Calculated properties

| Formula | Space group | Case | Method | Remark | Result |
|---|---|---|---|---|---|
| MgScZnPt | P4mm, tetragonal | - | DFT (LDA) | - | calculated band gap 0.00 eV |
| Al3PAsSb | C2221, orthorhombic | - | PET-OMat-S+D3(BJ) (machine-learned potential) | - | E_f -0.32 eV per atom |
| ZrCu5Sb | P4/mmm, tetragonal | - | AM05 | - | V/N 15.8 Å^3/atom |
| NaFeO6Br | P312, trigonal | cell parameters taken from NaFeO6I | DFT-HSE06 | - | lowest q = 0 optical phonon frequency ν_opt (minus sign if imaginary) 118.3 cm^-1 |
| TaFePtPd | I-4m2 | +1% biaxial strain in the (001) plane | EAM (force field) | doubtful: it relaxed to a cell whose proportions differ from the given one's by over 8% | lowest q = 0 optical phonon frequency ν_opt (minus sign if imaginary) 128.0 cm^-1 |
| Li4OI2 | I4/mmm, tetragonal | - | MS-PBEl | doubtful: it relaxed to a cell whose proportions differ from the given one's by over 8% | calculated band gap 4.91 eV |
| AlNbO4 | F-43m | at 2 GPa | DD-r2SCANH | - | calculated band gap 9.29 eV |
| SrSc2HfO6 | R3, rhombohedral | - | DFT-PBEsol | - | lowest q = 0 optical phonon frequency ν_opt (minus sign if imaginary) 113.7 cm^-1; one-third of the trace of the high-frequency dielectric tensor 4.499; polarization-averaged long-wavelength refractive index 2.121; birefringence (n_e − n_o) -0.067 |
| Nb2Ni4Al3Ge3 | I4/mmm, tetragonal | - | MS-B86bl | - | electronic density of states near the Fermi level (within about 0.4 eV) 0.343 states/eV per atom |
| Mn5As | Cmmm, orthorhombic | cell parameters taken from Co5As | rev-vdW-DF2 | doubtful | electronic density of states near the Fermi level (within about 0.2 eV) 0.931 states/eV per atom; DOS spin polarization near E_F 5.90 %; largest local magnetic moment (spin contribution) 2.092 Bohr magnetons |
| Ni4AgIn | Cmmm, orthorhombic | - | rev-vdW-DF2 | - | electronic density of states near the Fermi level (within about 0.2 eV) 1.283 states/eV per atom |
| MgBeZn2Te4 | R3m, rhombohedral | (10-10) biaxial strain, ε = -2.4% | DFT-r2SCAN | - | lowest q = 0 optical phonon frequency ν_opt (minus sign if imaginary) 31.69 cm^-1 |